We ran PBE0-D3(BJ)//ωB97X-D3(BJ) on electron-impact ion-pair formation from gas-phase ZrI4 giving ZrI3⁺ and I⁻ (remark: not checked against measurements) and found that its thermochemical threshold energy at 0 K is 7.80 eV. We ran PBE0-D3(BJ)//ωB97X-D3(BJ) on the gas-phase dissociative electron attachment e⁻ + Sn(iPr)(NMe2) → Sn(NMe2)⁻ + iPr (remark: not checked against measurements) and found that its thermochemical threshold energy at 0 K is 1.24 eV. When the gas-phase dissociative electron attachment e⁻ + HNEt2 → NEt2 + H⁻ (parent molecule: diethylamine) is calculated with PBE0-D3(BJ)//ωB97X-D3(BJ) (remark: not checked against measurements), the thermochemical threshold energy at 0 K is 3.20 eV. We ran r2SCAN-D4//ωB97X-D3(BJ) on the gas-phase dissociative electron attachment e⁻ + ZnCl(OMe) → Zn(OMe)⁻ + Cl (remark: not checked against measurements) and found that its thermochemical threshold energy at 0 K is 2.82 eV. When the gas-phase ion-pair formation e⁻ + Mo(NtBu)2(OH) → Mo(NtBu)(OH)⁻ + NtBu⁺ (rearranged) + e⁻ is calculated with PBE0-D3(BJ)//ωB97X-D3(BJ) (remark: not checked against measurements), the thermochemical threshold energy at 0 K is 9.58 eV. We ran B2GP-PLYP-D3(BJ)//ωB97X-D3(BJ) on the gas-phase dissociative ionization e⁻ + PtBr2(CO)2 → PtBr2(CO)⁺ + CO + 2 e⁻ (remark: not checked against measurements) and found that its thermochemical threshold energy at 0 K is 11.13 eV. We ran PBE0-D3(BJ)//ωB97X-D3(BJ) on the gas-phase dissociative ionization e⁻ + ScCl3(OMe2) → ScCl2(OMe2) + Cl⁺ + 2 e⁻ (remark: not checked against measurements) and found that its thermochemical threshold energy at 0 K is 18.13 eV. When the gas-phase dissociative electron attachment e⁻ + Re(O)Me → ReMe + O⁻ is calculated with B2GP-PLYP-D3(BJ)//ωB97X-D3(BJ) (remark: not checked against measurements; includes a large, rough spin-orbit shift), the thermochemical threshold energy at 0 K is 5.28 eV. We ran r2SCAN-D4//ωB97X-D3(BJ) on the gas-phase ion-pair formation e⁻ + HfMeCl3 → HfMeCl2⁺ + Cl⁻ + e⁻ (remark: not checked against measurements) and found that its thermochemical threshold energy at 0 K is 9.10 eV. We ran B2GP-PLYP-D3(BJ)//ωB97X-D3(BJ) on the gas-phase dissociative electron attachment e⁻ + SiMe(SiH3) → Si(SiH3)⁻ + CH3 (remark: not checked against measurements) and found that its thermochemical threshold energy at 0 K is 1.30 eV. When dissociative electron ionisation of isolated ZrF(OH) (products: ZrF, OH⁺, 2 e⁻) is calculated with PBE0-D3(BJ)//ωB97X-D3(BJ) (remark: not checked against measurements; a ground state's spin is unsure), the thermochemical threshold energy at 0 K is 18.57 eV. We ran PBE0-D3(BJ)//ωB97X-D3(BJ) on dissociative electron ionisation of isolated ZrF2(OH) (products: ZrF2, OH⁺, 2 e⁻) (remark: not checked against measurements; a ground state's spin is unsure) and found that its thermochemical threshold energy at 0 K is 18.55 eV. When the dissociation of an isolated SnClBr3 molecule into SnClBr2 and Br⁻ upon capture of a free electron is calculated with PBE0-D3(BJ)//ωB97X-D3(BJ) (remark: not checked against measurements), the thermochemical threshold energy at 0 K is -0.33 eV. We ran B2GP-PLYP-D3(BJ)//ωB97X-D3(BJ) on the gas-phase dissociative ionization e⁻ + Ru(dmae) → Ru + dmae⁺ (rearranged) + 2 e⁻ (dmae: 2-dimethylaminoethoxo) (remark: not checked against measurements; a ground state's spin is unsure; spin-contaminated; an atom's spin-orbit lowering may be too small) and found that its thermochemical threshold energy at 0 K is 8.07 eV. We ran ωB97M-V//ωB97X-D3(BJ) on the gas-phase dissociative electron attachment e⁻ + MoOCl(NEt2) → MoCl(NEt2)⁻ + O (remark: not checked against measurements; a ground state's spin is unsure) and found that its thermochemical threshold energy at 0 K is 5.38 eV. We ran B2GP-PLYP-D3(BJ)//ωB97X-D3(BJ) on dissociative electron ionisation of an isolated SiHBrI molecule into SiBrI⁺, atomic hydrogen and 2 outgoing electrons (remark: not checked against measurements) and found that its thermochemical threshold energy at 0 K is 10.89 eV.